| Crystal | Symmetry | Functional | Remark | Density of electronic states g(E) within roughly 0.4 eV on either side of the Fermi level [states/eV per atom] |
|---|---|---|---|---|
| Ca5Ga3 | Fmmm | r²SCAN | doubtful: the average over energy may be far from the value at the Fermi level itself, and can even change the other way | 0.739 |